Calculated properties

Q: What does DFT-HSE06 give for Ba on Hf's site next to Ba on Hf's site in monoclinic HfO2 (P21/c) (charge -1, spin 1/2, about C1 symmetry, nucleus: O with 1 O at 2.01 Å, 2 Hf at 2.01 to 2.32 Å and 2 Ba at 2.45 to 2.57 Å, part of the defect and with the most spin) (remark: this charge is never the stable one)?
A: The integrated p spin density inside the atomic PAW sphere is 0.461 electrons.

Q: What does DFT-HSE06 give for S on the N site neighboring a N vacancy defect (S_N–Vac_N) in AlN (charge +1, spin 1/2, about C1 symmetry, nucleus: N with 4 Al at 1.87 to 1.89 Å, 3.27 Å from the atom with the most spin, mean of 2 alike)?
A: The integrated p spin density inside the atomic PAW sphere is 0.026 electrons.